monoclinic WMo3O12 (space group #6), under biaxial strain of +2% in the (001) plane by rev-vdW-DF2 → longest distance from Mo to its first shell of neighbours 2.211 Å, strain normal to the (001) plane -2.864 %
cubic PdInAl (space group #216) by DFT-PBE → volume 20.1 Å³/atom
hexagonal LaBr3 by DFT-PBEsol → static permittivity 9.6
tetragonal HfNbCN (space group #123) by DFT-PBEsol → energy of formation -1.28 eV/atom
PtCuAl3 (space group P3m1), +2% biaxial strain in the (0001) plane, other dimensions held by AM05 → density of states within about 0.2 eV of the Fermi level 0.191 states/eV per atom, energy relative to the unstrained cell 11.48 meV/atom, mean in-plane stress, positive in tension 5.776 GPa
tetragonal CsLiCoF4 (space group #123) by r²SCAN+rVV10 → largest spin moment on one atom 2.521 μB
3C-SiC (space group F-43m), +2% biaxial strain in the (111) plane, other dimensions held by DFT-r2SCAN → energy relative to the unstrained cell 14.72 meV/atom, mean in-plane stress, positive in tension 11.47 GPa
monoclinic Pt2PdNiSi4 (space group #6) by DFT (LDA) → energy of formation -0.66 eV/atom
B2 IrAl by DFT-PBE → shear modulus (Hill average) 89.37 GPa, Young's modulus (Hill average) 237.5 GPa, elastic constant C11 302.2 GPa, elastic constant C12 195.3 GPa, elastic constant C44 126.1 GPa
hexagonal YCl3 (space group #176), pressure: 1 GPa by HSE06@PBE → theoretical smallest direct gap 5.540 eV
trigonal C5Si (space group #156) by SevenNet-l3i5 (machine-learned potential) → volume 7.0 Å³/atom
ZrTiO4 (space group Pc) by DFT-PBE (remark: doubtful) → hole mass (harmonic mean over directions) 3.007 m_e
hexagonal ZrMoN2 (space group #187), under biaxial strain of +1% in the (0001) plane by DFT-PBE → volume 13.1 Å³/atom
rhombohedral Mg6ZnS7 (space group #166), under biaxial strain of -2.25% in the (0001) plane by DFT-PBE → strain normal to the (0001) plane 1.222 %
orthorhombic SrFe2Ge2O7 (space group #63) by PBE+U → lattice constant a 13.68 Å, lattice constant b 8.323 Å, lattice constant c 6.537 Å
Pd2Au3In2Sn3 (space group P2/m) by DFT-PBE (remark: doubtful: it includes the strain energy of another functional's geometry) → energy of formation -0.10 eV/atom